Computed values

tetragonal TiNb2Cu (P4/nmm), spin-orbit: if heavy; anisotropic Eliashberg theory in r²SCAN; anisotropic Eliashberg Tc with the r2SCAN functional (incl. SOC correction, if any): 15.1 K
monoclinic Nb4Mo2C5 (C2/m), spin-orbit: if heavy; anisotropic Eliashberg theory in r²SCAN; anisotropic Eliashberg Tc with the r2SCAN functional (incl. SOC correction, if any): 12.6 K
rocksalt scandium monoselenide (Fm-3m), spin-orbit: if heavy; anisotropic Eliashberg theory in r²SCAN; anisotropic Eliashberg Tc with the r2SCAN functional (incl. SOC correction, if any): 10.8 K
trigonal MgZr3Tc8 (P3m1), spin-orbit: if heavy; anisotropic Eliashberg theory in r²SCAN; anisotropic Eliashberg Tc with the r2SCAN functional (incl. SOC correction, if any): 13.0 K
Ca2BeSi3 (P6/mmm), spin-orbit: if heavy; anisotropic Eliashberg theory in r²SCAN; anisotropic Eliashberg Tc with the r2SCAN functional (incl. SOC correction, if any): 2.1 K
ZrNbC2 (P4/nmm), spin-orbit: if heavy; anisotropic Eliashberg theory in r²SCAN; anisotropic Eliashberg Tc with the r2SCAN functional (incl. SOC correction, if any): 17.0 K
hexagonal BaCaGa4 (P6/mmm), spin-orbit: if heavy; anisotropic Eliashberg theory in r²SCAN; anisotropic Eliashberg Tc with the r2SCAN functional (incl. SOC correction, if any): 0.7 K
monoclinic TiNb2 (P21/m); anisotropic Eliashberg theory in r²SCAN; anisotropic Eliashberg Tc with the r2SCAN functional (incl. SOC correction, if any): 13.5 K
cubic NiCu3Be4 (Im-3m), spin-orbit: if heavy; anisotropic Eliashberg theory in r²SCAN; anisotropic Eliashberg Tc with the r2SCAN functional (incl. SOC correction, if any): 0.2 K
orthorhombic VSi2 (vanadium disilicide) (F222), spin-orbit: if heavy; anisotropic Eliashberg theory in r²SCAN; anisotropic Eliashberg Tc with the r2SCAN functional (incl. SOC correction, if any): 0.2 K
tetragonal TiNb2C3 (I41/amd); anisotropic Eliashberg theory in r²SCAN; anisotropic Eliashberg Tc with the r2SCAN functional (incl. SOC correction, if any): 6.7 K
cubic Laves phase LaRh2; anisotropic Eliashberg theory in r²SCAN; anisotropic Eliashberg Tc with the r2SCAN functional (incl. SOC correction, if any): 0.0 K
orthorhombic Nb4CN2 (Cmmm), spin-orbit: if heavy; anisotropic Eliashberg theory in r²SCAN; anisotropic Eliashberg Tc with the r2SCAN functional (incl. SOC correction, if any): 11.3 K
tetragonal AlSi2 (I41/amd), spin-orbit: if heavy; anisotropic Eliashberg theory in r²SCAN; anisotropic Eliashberg Tc with the r2SCAN functional (incl. SOC correction, if any): 0.6 K
orthorhombic Y2NiBeSi2 (Pmm2), spin-orbit: if heavy; anisotropic Eliashberg theory in r²SCAN; anisotropic Eliashberg Tc with the r2SCAN functional (incl. SOC correction, if any): 0.1 K
rhombohedral NbB2 (niobium diboride) (R-3m); anisotropic Eliashberg theory in r²SCAN; anisotropic Eliashberg Tc with the r2SCAN functional (incl. SOC correction, if any): 0.0 K
orthorhombic TiV2C3 (Immm), spin-orbit: if heavy; anisotropic Eliashberg theory in r²SCAN; anisotropic Eliashberg Tc with the r2SCAN functional (incl. SOC correction, if any): 10.1 K
rhombohedral Al7B18 (R-3m), spin-orbit: if heavy; anisotropic Eliashberg theory in r²SCAN; anisotropic Eliashberg Tc with the r2SCAN functional (incl. SOC correction, if any): 3.6 K
hexagonal Zr5Ge3 (P63/mcm); anisotropic Eliashberg theory in r²SCAN; anisotropic Eliashberg Tc with the r2SCAN functional (incl. SOC correction, if any): 0.0 K
orthorhombic CaGe (Pnma), spin-orbit: if heavy; anisotropic Eliashberg theory in r²SCAN; anisotropic Eliashberg Tc with the r2SCAN functional (incl. SOC correction, if any): 0.0 K
hexagonal Y3InN2 (P63/mmc), spin-orbit: if heavy; anisotropic Eliashberg theory in r²SCAN; anisotropic Eliashberg Tc with the r2SCAN functional (incl. SOC correction, if any): 3.6 K
trigonal CaNb2CN2 (P-3m1); anisotropic Eliashberg theory in r²SCAN; anisotropic Eliashberg Tc with the r2SCAN functional (incl. SOC correction, if any): 9.5 K
hexagonal CoBe2 (P-62m), spin-orbit: if heavy; anisotropic Eliashberg theory in r²SCAN; anisotropic Eliashberg Tc with the r2SCAN functional (incl. SOC correction, if any): 0.2 K
tetragonal CaNiBN (P4/nmm), spin-orbit: if heavy; anisotropic Eliashberg theory in r²SCAN; anisotropic Eliashberg Tc with the r2SCAN functional (incl. SOC correction, if any): 0.7 K